Crystal, Space group, System, Method, Remark, Result
surface obtained by adding 3.6 F atoms per nm² to bare Al(111), -, "recoil ejection of AlF from the surface, outward-normal kick to the whole AlF group incl. shared ligands, 8 Al-Al and 1 F-Al bonds to the surface, Al 3.72 Å below the highest atom, 0.83 nm² cell, 0 K, single trajectory at 4.942 eV recoil", r2SCAN molecular dynamics, -, force on AlF at 13.07 fs (positive back toward the surface) 1.98 eV/Å; force on AlF at 23.79 fs (positive back toward the surface) 2.67 eV/Å; force on AlF at 39.96 fs (positive back toward the surface) 1.89 eV/Å; force on AlF at 57.89 fs (positive back toward the surface) 1.26 eV/Å; force on AlF at 84.41 fs (positive back toward the surface) 0.80 eV/Å; force on AlF at 113.47 fs (positive back toward the surface) 0.56 eV/Å
gas-phase abstraction Co(tmeda)Cl₂ + O → Co(CH₃N(CH₂)CH₂CH₂N(CH₃)CH₃)Cl₂ + OH, -, tmeda: tetramethylethylenediamine, transition-state theory with Eckart tunneling on PW6B95-D3(BJ)//ωB97X-D3(BJ), "not checked against measurements; a far lower saddle may exist; overstated, as the saddle lies below the reactants; the pair may be trapped as a complex", quartet-channel log₁₀[k_HPL/(cm³ molecule⁻¹ s⁻¹)] at 100 °C -9.2; quartet-channel log₁₀[k_HPL/(cm³ molecule⁻¹ s⁻¹)] at 200 °C -9.2; quartet-channel log₁₀[k_HPL/(cm³ molecule⁻¹ s⁻¹)] at 300 °C -9.2; quartet-channel log₁₀[k_HPL/(cm³ molecule⁻¹ s⁻¹)] at 400 °C -9.2
SiH₃CH₃ on Si-terminated PtSi(011) (cell axes b < a < c) pre-covered with 6.3 Cl/nm², -, supercell area of 1.58 nm², RPBE//rev-vdW-DF2, the same calculation in rev-vdW-DF2 missed its lab check on clean surfaces; the surface itself rearranges, adsorption energy E_ads (negative = bound) 0.22 eV; ΔΔE_ads vs. clean surface (positive = weaker binding) 0.05 eV
hydroxylated monoclinic HfO₂(1̄11) slab carrying 2.3 bridging and 2.3 terminal OH groups per square nanometer, -, "band of the Hf-O stretch of OH bonded to Hf and Zn (one mode per cell) at the reacting site after the step O-H* + ZnEt2 → O-ZnEt* + C2H6, 1.3 nm² surface cell", r2SCAN+rVV10, such values missed their lab check in r2SCAN+rVV10; the product may have lower forms, harmonic wavenumber 473 1/cm
reaction Hf(N(CH3)2)4(NH2)* + H* → Hf(N(CH3)2)3(NH2)* + HN(CH3)2* on Hf/N-terminated HfN(100), -, -, harmonic transition-state theory on RPBE//rev-vdW-DF2, a much lower path may exist, "log10 of the forward rate coefficient in s⁻¹ per surface site at 200 °C, for unit coverages of the reactants -8.0; log10 of the forward rate coefficient in s⁻¹ per surface site at 300 °C, for unit coverages of the reactants -4.3; log10 of the forward rate coefficient in s⁻¹ per surface site at 400 °C, for unit coverages of the reactants -1.7; log10 of the reverse reaction rate per site in s⁻¹ at unit coverages and 300 °C -6.0"
the aqueous cleavage of the Ta-N bond of TaO(OH)2-NHTaO(OH)2 (a cluster model of the oxidised surface of a nitride of Ta) by acid hydrolysis with H3O⁺, -, "3 further explicit waters, etchant at 1 mol/L, hydrolysis", ωB97M-V/C-PCM//B3LYP-D4, "this method missed its lab check; the metal has fewer neighbors than in many solids, so may react far more easily than its film; the metal may hold too few waters; ωB97M-V's barriers on metals are below measured ones; forms with a further bridge, which can be much lower, were left out", "overall free-energy barrier ΔG‡ (25 °C, largest climb from the reactants or any earlier minimum) 64.7 kJ mol⁻¹; log₁₀(k_TST/s⁻¹) per bond (25 °C, [etchant] = 1 M) 1.5"
amorphous AlOF, -, "ligand transfer F* + B(CH3)3 → CH3* + BF(CH3)2, which hands CH3 to a top Al atom (originally bonded to 4 F and 2 O), 1.39 nm² supercell", RPBE//r2SCAN+rVV10, r2SCAN+rVV10 missed its lab check on barriers; one site of one small amorphous model; the starting site has a lower form, E(TS) − E(adsorbed state) 1.63 eV; apparent activation barrier relative to the separated reactants 2.18 eV; reverse barrier from the adsorbed products 0.17 eV
zinc-blende indium(III) phosphide, -, "Mg_{In}–Hᵢ complex, lowest-energy configuration for each charge state", hybrid DFT (HSE06), -, "change in defect formation energy at -1.5% volumetric strain under hydrostatic deformation, charge state 0 57 meV; change in defect formation energy at +1.5% volumetric strain under hydrostatic deformation, charge state 0 -57 meV; E_f(ε) − E_f(0) for charge state q = 0, biaxial strain ε = +2% in the (001) plane, most favorable orientation -89 meV; strain-induced shift in formation energy for the lowest-energy defect orientation, uniaxial stress along [110], -1% strain, q = 0 14 meV; strain-induced shift in formation energy for the lowest-energy defect orientation, uniaxial stress along [110], +1% strain, q = 0 -25 meV"
"θ-TaN(0001), with a full layer of NH in the places of the next N", -, "surface N atom (bonded to H and 3 Ta, and to Ta of the adsorbate; 0.1 Å above the adsorbate-free surface's top heavy atom; one of 2 alike) beside the adsorbed product of the step N-TaCl4* + H → N-TaCl3* + HCl (earlier: TaCl5 binds at N-H and loses Cl as HCl), adsorbed at a surface density of 1.12 × 10¹⁴ per cm²", PBEsol ΔSCF on r2SCAN+rVV10 geometries, "its lab check passed, but had no case like this; an idealized termination; the program warned about the relaxation's electronic state; the slab is probably too thin, so it may be 0.4 eV off; the product may have lower forms", "N 1s core-level binding energy (CLBE, Fermi-level reference, aligned to one measured peak) 397.68 eV; N 1s binding energy shift relative to the substrate peak -0.54 eV"
single V atom adsorbed on monolayer MoTe₂, -, -, transition-state theory on rev-vdW-DF2 with r2SCAN+rVV10's prefactor, the same calculation in r2SCAN+rVV10 missed its lab check on barriers; a closer site of lower spin may have been missed, jump rate per path along the easiest diffusion direction at 25 °C 20000 s⁻¹; jump rate per path along the easiest diffusion direction at 100 °C 1.1e+06 s⁻¹; jump rate per path along the easiest diffusion direction at 250 °C 1.1e+08 s⁻¹; jump rate per path along the easiest diffusion direction at 400 °C 1.5e+09 s⁻¹
OsAl, Pm3̄m, "vacancy-assisted Cu migration, Al-substitutional, in a pair with V_Al, rich limits at Δμ_i = 0 or zero vacancy formation energy, whichever is reached first, without other compounds", optB86b-vdW on r2SCAN geometries, the same calculation in r2SCAN missed its lab check; an upper bound; a lower path may be missing; diffusion in real samples may be far faster, "activation energy of diffusion with equilibrium vacancies, Os-rich 5.15 eV; activation energy of diffusion with equilibrium vacancies, Al-rich 5.88 eV"
diamond cubic Si, Fd-3m, "Pt on Si's site next to interstitial C, net spin 1 μB at charge +1 and 0 μB at charge 0, in a metastable form at charge 0", DFT (r2SCAN), "the same atoms are lower as another defect; a lower electronic state was found; such barriers missed their lab check, and real ones can be far lower", classical barrier for hole capture at charge state 0 (configuration-coordinate diagram) 0.07 eV; Marcus barrier for hole capture in charge state 0 0.07 eV
zinc-blende gallium(III) arsenide, F4̄3m, "N_{As}–Hᵢ complex, charge 0, spin 1/2, about C3v symmetry, nucleus: Ga with 1 H at 2.19 Å and 3 As at 2.43 Å, with the most spin", PBEsol on HSE06 geometries, the isotropic part lacks core polarization, "⁶⁹Ga isotropic hyperfine coupling 913 MHz; b(⁶⁹Ga) (axial hf term, A∥ = a + 2b) 81.8 MHz"
W(001)/orthorhombic Hf₀.₅Zr₀.₅O₂/W(001) stack with 6.0 extra O atoms per nm², -, O atom (bonded to 2 Hf at 2.12 to 2.23 Å and 2 Zr at 2.20 to 2.33 Å; 3.2 Å from the defect's centre; 4.0 Å into the orthorhombic Hf0.5Zr0.5O2 from the electrode's outer plane that the polarization points towards) at interstitial O (1.9 Å into the orthorhombic Hf0.5Zr0.5O2 from the electrode's outer plane that the polarization points towards) in a stack, PBEsol ΔSCF on r2SCAN geometries, "atoms' shifts narrowly missed their lab check; one small model of the interface; the stack has a lower, rebuilt form; includes a wider rearrangement of the stack", "XPS binding-energy shift of O 1s from the same atom's defect-free value -0.49 eV; O 1s ΔBE, initial-state part (with defect minus without, same atom) -0.43 eV; final-state component of the O 1s CLS vs. the same atom in the defect-free cell -0.06 eV"
Ge3≡Ge• dangling bond near the SiO₂/Ge(001) interface, -, "1.1 Å into the Ge from interface 2, total charge 0, reaction: Ge• + HF → Ge-F + H", RPBE, one path at one site in one model; a route with other bond changes is lower; not checked against measurements, energy of the transition state with respect to the neutral dangling bond plus free HF 2.13 eV
amorphous In-Ga-Zn-O (In:Ga:Zn = 1:2:1), -, "Ga atom (bonded to 5 O; 3.63 Å from the defect) at an O vacancy (charge 0; the missing O was bonded to 1 In and 2 Zn; nearest metals Zn at 1.6 Å, In at 1.6 Å, Zn at 1.9 Å, Ga at 3.4 Å and Ga at 3.6 Å)", HSE06 on r2SCAN geometries, such values missed their lab check; a learned potential made the glass, gallium-71 quadrupolar coupling C_Q 14.9 MHz
the gas-phase protolysis TiCl2F2 + HF → TiClF3 + HCl, -, -, transition-state theory with Eckart tunneling on PBE0-D3(BJ)//ωB97X-D3(BJ), the same calculation in ωB97M-V missed its lab check on rates, log10 of the high-pressure-limit rate constant (cm³ molecule⁻¹ s⁻¹) at 100 °C -16.4; log10 of the high-pressure-limit rate constant (cm³ molecule⁻¹ s⁻¹) at 200 °C -15.7; log10 of the high-pressure-limit rate constant (cm³ molecule⁻¹ s⁻¹) at 300 °C -15.2; log10 of the high-pressure-limit rate constant (cm³ molecule⁻¹ s⁻¹) at 400 °C -14.9
the reaction SiH3Cl* → SiH2Cl* + H* on Ni/Si-terminated NiSi(111) precovered with 1.9 dmap per nm², -, "1.54 nm² cell, dmap: 1-dimethylamino-2-propoxide", harmonic transition-state theory on r2SCAN+rVV10//rev-vdW-DF2, the same calculation in rev-vdW-DF2 missed its lab check on clean surfaces' barriers; the layer rearranges into a lower form than its reference; the layer has a lower arrangement that the search missed, log10 of the reverse reaction rate per site in s⁻¹ at unit coverages and 300 °C 3.2
pristine (0001) facet of Co, -, "ordered monolayer of the sulfonic acid C10H5F17O3S (R-SO3H → RSO3* + ½ H2, R = 1H,1H,2H,2H-perfluorodecyl), grafting density 3.17 molecules/nm², 1 per simulation cell", rev-vdW-DF2, not checked against measurements, "average reaction energy per adsorbate (uncoated surface and gas as reference, negative = favourable) -1.98 eV; reaction energy per unit area relative to the uncoated surface and gas-phase molecules (negative = favorable) -6.3 eV/nm²; bare-substrate work function 5.23 eV"
β-Si3N4, P63/m, "Nb on Si's site, charge 0, spin 1/2, about Cs symmetry, nucleus: Nb with 5 N at 1.94 to 2.76 Å, part of the defect and with the most spin", r2SCAN on HSE06 geometries, not checked against measurements, eQV_zz/h of the ⁹³Nb nucleus -61.2 MHz
phosphosilicate glass (PSG) with P:Si = 1:8 (Si₃₂P₄O₇₄ model), -, "reaction P=O + H2 → P(H)-OH of one molecule with one P=O bond, reaction at one representative 1.45 Å bond, the attacked phosphorus lying 1.45, 1.57, 1.57 and 1.58 Å from its four bonded O atoms, the double-bonded oxygen joined to 1 P", transition-state theory on r2SCAN+rVV10, not checked against measurements; the glass is a bond-switching model; may be several orders of magnitude too high; no tunnelling or back reaction, "log10 of the rate constant in s⁻¹ from the pre-reaction complex at 25 °C -30.5; base-10 logarithm of the per-bond reaction rate in s⁻¹ under equilibrium with the gas phase (p = 1 bar, T = 25 °C) -32.3"
atomic H adsorbed on Rh(211) precovered with 1.7 acac per nm², -, "1.78 nm² cell, acac: acetylacetonate", r2SCAN+rVV10//rev-vdW-DF2, the same calculation in rev-vdW-DF2 missed its lab check on clean surfaces; the slab's lower magnetic state isn't used, ΔE_f (vs. H₂(g)) -0.69 eV
amorphous gallium-zinc oxide (5:1 Ga:Zn), -, "O atom (neighbours Ga at 1.87 Å (which has 5 O), Zn at 1.90 Å (3 O), Ga at 1.92 Å (6 O)), quenched sample no. 4, free of defects, convolved with a 1 eV broadening function, energies calibrated on the observed peak of ZnO", r2SCAN with a full core hole, such values missed their lab check; a learned potential made the glass, oxygen K-edge photoabsorption onset (defined by σ reaching 0.25 Mb) 532.66 eV; normalized first moment of the O K-edge XAS spectrum over 528–548 eV 539.01 eV; position of the 1st of 3 absorption peaks at the O K edge 535.0 eV; hν at the 2nd of 3 O K-edge absorption maxima 538.2 eV; O K-edge photoabsorption peak location (no. 3 of 3) 540.4 eV
amorphous Ga-Zn oxide (Ga:Zn = 1:1), -, "Ga atom (bonded to 4 O; 3.37 Å from the defect) at interstitial H (charge -1; as a hydroxyl; nearest metals Ga at 2.3 Å, Zn at 2.4 Å, Zn at 2.6 Å, Zn at 2.7 Å and Zn at 2.9 Å)", DFT (r2SCAN), "not checked against measurements; a learned potential made the glass; metals trap two of the electrons; without the cell's charged background, about 0.2 eV higher per unit of positive charge; with the core hole its sign may differ", "Ga 1s binding energy shift without final-state effects, relative to the Ga average in the defect-free film -0.30 eV; Ga 1s binding energy shift without final-state effects, relative to the same atom in the absence of the defect 0.04 eV"